First-principles data

compound  space group  theory  superconducting temperature by anisotropic Eliashberg theory in r2SCAN [K]
La4P3Br  R-3m  anisotropic Eliashberg theory in r2SCAN  0.7
Pt7YGe2  I4/mmm  anisotropic Eliashberg theory in r2SCAN  0.0
HfZr3O  C2/m  anisotropic Eliashberg theory in r2SCAN  0.1
Mg5Pr  P6/mmm  anisotropic Eliashberg theory in r2SCAN  0.7
ErNiSn  Pnma  anisotropic Eliashberg theory in r2SCAN  0.2
Cu2NdGe2  I4/mmm  anisotropic Eliashberg theory in r2SCAN  0.0
Sn2PdNi  Pmc21  anisotropic Eliashberg theory in r2SCAN  0.0
BeHo5S4  I4/m  anisotropic Eliashberg theory in r2SCAN  0.0